FrLuTe₂ (space group P6₃/mmc, no. 194) was studied in optB86b-vdW (remark: without LO-TO splitting), where its top zone-centre optical mode equals 153 cm^-1.
Within r²SCAN, N₂SeTh₂ (space group P-3m1, no. 164) (-2% axial strain in the [1-100] direction) (remark: without LO-TO splitting) is found to have a top zone-centre optical mode of 486 cm^-1.
Within PBEsol, AgAl4 (space group R-3m) (-1% uniaxial strain along [11-20]) (remark: without LO-TO splitting) is found to have a top zone-centre optical mode of 328 cm^-1.
Hf2SnGeO8 (space group Cmm2) was studied in PBEsol (remark: without LO-TO splitting), where its top zone-centre optical mode equals 780 cm^-1.
AlCu₂GaOSe₃ (space group P1, no. 1) (lattice parameters set to Cu₂InAlOSe₃ values) was studied in PBEsol (remark: without LO-TO splitting), where its top zone-centre optical mode equals 700 cm^-1.
Within PET-OMat-S (machine-learned potential), Ag₂AuCa₃Pt₃Sr₃ (space group C2, no. 5) (+1.2% (100) biaxial strain) (remark: without LO-TO splitting) is found to have a top zone-centre optical mode of 173 cm^-1.
Within PBEsol, GaInN₆Sc₄ (space group P2/m, no. 10) (remark: without LO-TO splitting) is found to have a top zone-centre optical mode of 650 cm^-1.
Within vdW-DF, Mn₂N (dimanganese nitride) (space group P6₃/mmc, no. 194) (remark: without LO-TO splitting) is found to have a top zone-centre optical mode of 540 cm^-1.
CuSnZr (space group P6₃mc, no. 186) (+1.5% (0001) biaxial strain, out-of-plane dimension fixed) was studied in PBEsol (remark: without LO-TO splitting), where its top zone-centre optical mode equals 201 cm^-1.
La₂O₂PPd₂Sb (space group P4mm, no. 99) (lattice parameters set to La₂Pd₂PAsO₂ values) was studied in r²SCAN (remark: without LO-TO splitting), where its top zone-centre optical mode equals 397 cm^-1.
D022 Pd₃Ta (space group I4/mmm, no. 139) (-1.5% (001) biaxial strain) was studied in PBEsol (remark: without LO-TO splitting), where its top zone-centre optical mode equals 232 cm^-1.
Within r²SCAN, Cu₂W (space group I4/mmm, no. 139) (remark: without LO-TO splitting) is found to have a top zone-centre optical mode of 238 cm^-1.
Within HSE06, BRe (space group Pnma, no. 62) (remark: without LO-TO splitting) is found to have a top zone-centre optical mode of 754 cm^-1.
Within r²SCAN, AgF₆MgNa (space group P312, no. 149) (remark: doubtful: the cells may be in different spin or electronic states, so their differences needn't come from the stated change; without LO-TO splitting) is found to have a top zone-centre optical mode of 448 cm^-1.
Within rVV10, HfPt₂S₄Se₂ (space group P-3m1, no. 164) (remark: without LO-TO splitting) is found to have a top zone-centre optical mode of 314 cm^-1.
Within r²SCAN, Ca₅NbO₆ (space group C2/m, no. 12) (remark: without LO-TO splitting) is found to have a top zone-centre optical mode of 438 cm^-1.